With RPBE//r2SCAN+rVV10, we obtain for the reaction Al(NH2)* + 2 F* → Al vacancy + AlF2(NH2)(g) at a top Al atom (originally bonded to 5 F) on five-coordinate site of α-AlF3(01-12) (1.92 nm² cell) (remark: not checked against measurements) an etch product desorption energy of 3.49 eV.